compound, space group, case, theory, remark, result
short-circuited TaC(111)/ZnO(0001)/TaC(111) capacitor with a wurtzite film and Ta-terminated electrodes, -, "8 cation planes across the film, misfit taken up by straining the rock-salt TaC, single-domain configuration", LDA on r²SCAN+rVV10 geometries, "the same calculation in HSE06 missed its lab check; an interface reacted; sensitive to the k-mesh; carriers spilled into the film in r2SCAN+rVV10, so barriers and fields reflect a pinned band edge, not the interface", EC − EF at the interface that the polarisation points away from -1.01 eV; electron injection barrier at the electrode to which the polarization points -0.26 eV; p-type SBH (polarization away from the interface) 1.76 eV; Φp (P pointing toward the interface) 1.01 eV
(10-10) surface of wurtzite ZnO with 3.0 HCl per nm² adsorbed on the bare surface, -, "removal of one surface atom as H2O(g), surface unit cell of 1.34 nm²", rev-vdW-DF2//r²SCAN+rVV10, not checked against measurements; an upper bound, "energy of removal at the most favourable site found, using surface ligands where any are needed 2.91 eV"
C, Fd-3m, "Ni on C's site, charge +1, spin 1/2, about C2v symmetry, nucleus: Ni with 4 C at 1.75 to 1.78 Å, part of the defect and with the most spin", PBEsol on HSE06 geometries, -, net spin within the atom's Voronoi cell 0.303 electrons
pristine Cu(111), -, "Ta atom (in C8H24N4Ta; bonded to 4 N, and to Cu of the surface) of the adsorbed product of the step Ta(NMe2)5 → Ta(NMe2)4* + NMe2*, adsorbed at a surface density of 1.14 × 10¹⁴ per cm²", RPBE ΔSCF on r²SCAN+rVV10 geometries, "its lab check passed, but had no case like this; its calibration, in a metal, may not carry over; the product may have lower forms; less sure for a transition metal in a compound", "Ta 4f7/2 binding energy (referenced to the Fermi level, calibrated to one measured line) 24.72 eV"
CH3C(a) → CH3(a) + C(a) on the iridium (100) surface, -, -, harmonic transition-state theory on rev-vdW-DF2, this method missed its lab check on barriers, "log10(kf/s⁻¹) at 200 °C -2.2; log10(kf/s⁻¹) at 300 °C 0.4; log10(kf/s⁻¹) at 400 °C 2.3; lg(k_rev/s⁻¹) at 300 °C, site-normalised, unit coverages 3.6"
isolated GeO2(110) slab of 2 cation planes built from the α-PbO2-like Pbcn phase, -, "orientation given in the axes of a 4.3 × 5.3 × 4.8 Å cell, both faces clean", HSE06 on r²SCAN+rVV10 geometries, not checked against measurements, "surface energy per unit area (mean of both faces) 1.15 J/m²; total energy referenced to the bulk rutile structure (space group P42/mnm) 701.7 meV per cation; E_rel of the parent bulk (ref. bulk rutile, P42/mnm) 114.9 meV per cation; size of the vacuum-level shift from one face to the other 0.00 eV"
wurtzite aluminum nitride, -, "point defect Ni_Al, charge state -2, 1 unpaired electron, free-carrier scattering neglected, defect concentration 1 × 10²⁰ cm⁻³", r²SCAN + T-matrix and Boltzmann transport, this method missed its lab check on dopants that give free carriers; leaves out scattering by the defect's spin or reorientation, "average phonon-defect relaxation rate 1/τ at 2 THz, mass mismatch only 0.18 ns⁻¹; average phonon-defect relaxation rate 1/τ at 3 THz, mass mismatch only 1.1 ns⁻¹; average phonon-defect relaxation rate 1/τ at 4 THz, mass mismatch only 4.7 ns⁻¹; average phonon-defect relaxation rate 1/τ at 6 THz, mass mismatch only 70 ns⁻¹; average phonon-defect relaxation rate 1/τ at 8 THz, mass mismatch only 55 ns⁻¹; average phonon-defect relaxation rate 1/τ at 12 THz, mass mismatch only 44 ns⁻¹"
W(001)/o-Hf0.5Zr0.5O2/W(001) capacitor with an excess of 6.0 O/nm², -, W atom (bonded to 12 W at 2.61 to 3.30 Å; 3.4 Å from the defect's centre; 1.5 Å into the electrode from the electrode's outer plane that the polarization points towards) at Al on W's site (0.6 Å outside the electrode's outer plane that the polarization points towards) in a stack, LAK ΔSCF on r²SCAN geometries, "atoms' shifts narrowly missed their lab check; one small model of the interface; the stack has a lower, rebuilt form", W 4f binding energy shift with respect to the same atom without the defect 0.09 eV
step NH3* + O* → NH2* + OH* on Rh(111) with a preadsorbed O coverage of 9.9 nm⁻², -, 1.01 nm² surface supercell, r²SCAN+rVV10//rev-vdW-DF2, "the same calculation in rev-vdW-DF2 missed its lab check on clean surfaces' barriers; the layer rearranges into a higher form than its reference, and a lower one may exist; the search may have missed a lower arrangement of the layer; the slab's lower magnetic state isn't used", Ea relative to separately adsorbed reactants 1.57 eV
amorphous InZnO_x (In/Zn = 1/2), -, "O atom (bonded to 3 In and 1 Zn at 2.10 to 2.45 Å), non-defective cell, melt-quench realization 6", LAK on r²SCAN geometries, such values missed their lab check; a learned potential made the glass, ¹⁷O quadrupole coupling C_Q (eQV_zz/h) 3.59 MHz
hydroxylated α-Al2O3(0001) surface with 15.3 bridging OH groups per nm², -, "band of the Al-O stretch of OH bonded to two Al (mixed with the bend of OH bonded to two Al; 3 modes per cell) at the reacting site after the step O-H* + O-MoF5* → (O)2MoF4* + HF (earlier: MoF6 binds at O-H and loses F as HF), 1.4 nm² supercell", rev-vdW-DF2, the product may have lower forms, mean length of the bonds involved in the stretch 1.808 Å
non-crystalline ZrF4, -, "reaction Zr(NMe2)* + 3 F* → Zr vacancy + ZrF3(NMe2)(g) at a top Zr atom (originally bonded to 6 F), surface unit cell of 1.39 nm²", rev-vdW-DF2//r²SCAN+rVV10, not checked against measurements; one site of one small amorphous model, E_des of the etch product 2.76 eV
ZrSiO4, I41/amd, "La on Zr's site next to La on Zr's site, charge -1, spin 1/2, about Cs symmetry, nucleus: La with 8 O at 2.29 to 2.53 Å, part of the defect, 2.41 Å from the atom with the most spin", r²SCAN on HSE06 geometries, -, net spin within the atom's Voronoi cell 0.014 electrons
first intermediate of HF-assisted hydrolysis of the Si-O bond of the SiO2 cluster model Si(OH)2F-OSi(OH)3 in aqueous solution, -, "3 further explicit waters, etchant at 1 mol/L, associative path; at this point: adduct", ωB97M-V/SMD//B3LYP-D4, -, bond order (Wiberg) of the Si–O linkage to the departing fragment 0.56; IAO-derived charge of the silicon center 1.93 e; charge of the departing O atom in the intrinsic atomic orbital basis -1.05 e
MgF2(110), -, "reaction Mg(C2H5)* + F* + C2H6(g) → Mg(C2H5)2* + HF(g) at a top Mg atom (originally bonded to 5 F), 1.58 nm² cell", rev-vdW-DF2//r²SCAN+rVV10, not checked against measurements, reaction energy of ligand uptake 3.80 eV
the reaction Al(CH3CH(CH2)CH3)3* → Al(CH3CH(CH2)CH3)2* + CH3CH(CH2)CH3* on Al/Ni-terminated NiAl(110) precovered with 1.8 acac per nm², -, "1.64 nm² cell, acac: acetylacetonate", harmonic transition-state theory on rev-vdW-DF2, "this method missed its lab check on clean surfaces' barriers; may be too fast, as any rise to the separated fragments isn't counted", "log10(kf/s⁻¹) at 200 °C 10.4; log10(kf/s⁻¹) at 300 °C 10.8; log10(kf/s⁻¹) at 400 °C 11.1; common logarithm of the reaction probability per surface collision from the gas phase at 300 °C, layer blocking not included -0.3"